Pb-site Na (Na_Pb) (next to 3 Se and 3 Te) in Pb4SSe2Te [R3m] (1-in-16 replacement) was studied in optB86b-vdW (remark: doubtful: it includes the strain energy of another functional's geometry), where its energy of substitution equals -0.42 eV.
Within SevenNet-l3i5 (machine-learned potential), vanadium-site Cr (Cr_V) (site 3 of 3) in V5S8 [C2/m] (1-in-10 replacement) is found to have an energy of substitution of 0.80 eV.
Within r²SCAN+D3(BJ), Se-site As (As_Se) (site 1 of 3) in In4Se3S [Imm2] (1-in-12 replacement) is found to have an energy of substitution of 1.86 eV.
Within DFT (PBEsol), Nb-site Zr (Zr_Nb) in Nb4LaLi3O12 [Im-3] (1-in-8 replacement) is found to have an energy of substitution of -2.00 eV.
Within HSE06 hybrid DFT, Sc-site Lu (Lu_Sc) in ScSi2 [C2/c] (1-in-16 replacement) is found to have an energy of substitution of 0.23 eV.
Si-site Re (Re_Si) in Mg2SiO4 [Cmc2_1] (1-in-6 replacement) was studied in DFT (PBEsol), where its energy of substitution equals 5.30 eV.
Cr-site Fe (Fe_Cr) in Al2CrZr3C2 [P3m1] (1-in-4 replacement) was studied in HSE06 hybrid DFT (remark: doubtful), where its energy of substitution equals 0.57 eV.
Within HSE06 hybrid DFT, Cd-site Ga (Ga_Cd) in Zn3CdSeTe3 [R3m] (1-in-4 replacement) (remark: doubtful: it includes the strain energy of another functional's geometry) is found to have an energy of substitution of 1.28 eV.
Se-site Cl (Cl_Se) in Bi3SeS3 [P2_1/m] (1-in-4 replacement) was studied in HSE06 hybrid DFT (remark: doubtful: it includes the strain energy of another functional's geometry), where its energy of substitution equals 0.04 eV.
Within DFT (PBEsol), Ni-site Ag (Ag_Ni) in ZnNiAs [F-43m] (1-in-8 replacement) is found to have an energy of substitution of 1.13 eV.
Within r²SCAN+D3(BJ), Si-site Ge (Ge_Si) in chalcopyrite CdSiP2 (1-in-8 replacement) is found to have an energy of substitution of 0.51 eV.
P substituting for Ge (next to 2 Ge and 2 Si) in Sn3Ge4Si5 [Pm] (1 in 8) was studied in DFT (PBEsol), where its energy of substitution equals 0.42 eV.
O-site N (N_O) (site 1 of 2) in PbBi2CdO6 [R3] (1-in-24 replacement) was studied in WC (remark: doubtful: it includes the strain energy of another functional's geometry), where its energy of substitution equals 4.90 eV.
Within HSE06 hybrid DFT, Mg-site Li (Li_Mg) in GaMg2 [P6_3/mmc] (1-in-36 replacement) (remark: doubtful: it includes the strain energy of another functional's geometry) is found to have an energy of substitution of -0.20 eV.
Within PET-OMat-S (machine-learned potential), Zr substituting for Cd in zinc-blende CdTe [F-43m] (1 in 16) is found to have an energy of substitution of 0.67 eV.
Ag-site Zn (Zn_Ag) in Al8Cu3Ag2 [Cmmm] (1-in-4 replacement) was studied in SCAN+rVV10 (remark: doubtful: it includes the strain energy of another functional's geometry), where its energy of substitution equals 0.43 eV.
Within HSE06 hybrid DFT, C-site P (P_C) (next to 3 Hf and 3 Zr) in Zr3Hf2C2N3 [R3m] (1-in-8 replacement) is found to have an energy of substitution of 1.25 eV.
Within r²SCAN+D3(BJ), Hf-site La (La_Hf) (site 1 of 2) in SnHfS4 [P3m1] (1-in-6 replacement) is found to have an energy of substitution of 0.81 eV.
Within DFT (PBEsol), Si-site Zn (Zn_Si) in V3Si [C2] (1-in-8 replacement) is found to have an energy of substitution of 2.49 eV.
Ru-site Ni (Ni_Ru) in Pt3Ru3MoTa [P-6m2] (1-in-9 replacement) was studied in r2SCAN meta-GGA, where its energy of substitution equals 0.09 eV.
Cr substituting for Nb (12-fold site) in Nb5As4 [I4/m] (1 in 15) was studied in BEEF-vdW, where its energy of substitution equals 0.96 eV.
Within DFT (PBEsol), Te-site P (P_Te) (next to 2 Hg and 2 Mg) in HgCd2Mg2Te5 [Cm] (1-in-15 replacement) is found to have an energy of substitution of 1.43 eV.
As-site P (P_As) (next to 6 Fe and 3 Mn) in FeMnAs [P-62m] (1-in-9 replacement) was studied in PET-OMat-S (machine-learned potential), where its energy of substitution equals -1.46 eV.
Cd-site Hg (Hg_Cd) (next to 3 S and 1 Se) in Cd6S4SeTe [R3] (1-in-12 replacement) was studied in r2SCAN meta-GGA, where its energy of substitution equals 1.17 eV.
Within r²SCAN+D3(BJ), S-site P (P_S) (site 4 of 6) in Sn4ZrS6Se4 [P3m1] (1-in-18 replacement) is found to have an energy of substitution of 2.26 eV.
Pt-site Ta (Ta_Pt) in Pt3V [Pm-3m] (1-in-24 replacement) was studied in HSE06 hybrid DFT, where its energy of substitution equals -0.60 eV.
Sn-site Al (Al_Sn) in SnGe6Se3Te4 [Cm] (1-in-4 replacement) was studied in DFT (PBEsol), where its energy of substitution equals 0.25 eV.
Within r2SCAN meta-GGA, Ta-site Sb (Sb_Ta) in PdTa [P4/nmm] (1-in-16 replacement) is found to have an energy of substitution of 0.28 eV.
Within r2SCAN meta-GGA, P substituting for Se (3-fold site) in Pt4CuSe8 [R-3m] (1 in 16) is found to have an energy of substitution of 0.65 eV.
Zr substituting for Ta (site 2 of 2) in Ta2WMoO11 [R3m] (1 in 4) was studied in mBEEF (remark: doubtful: it includes the strain energy of another functional's geometry), where its energy of substitution equals 0.81 eV.
Within DFT (PBEsol), Zn substituting for In in LiInSi2O6 [C2/c] (1 in 4) is found to have an energy of substitution of 2.59 eV.
Within r²SCAN+D3(BJ)-ATM, O-site C (C_O) (site 3 of 4) in hexagonal InYO3 [P6_3cm] (1-in-18 replacement) is found to have an energy of substitution of 8.71 eV.